Calculated properties

PBE gives the neutral V(Fe) defect (next to 4 B, 4 Co and 7 Fe) in Fe3CoB2 (Fmm2) (36-atom cell, from the pure elements) a defect formation enthalpy ΔH_f of 1.88 eV.
PET-OMat-S (machine-learned potential) predicts that the neutral P(i) defect in CuPt-ordered InP0.5As0.5 (28-atom cell, from the pure elements) has a defect formation enthalpy ΔH_f of 2.28 eV.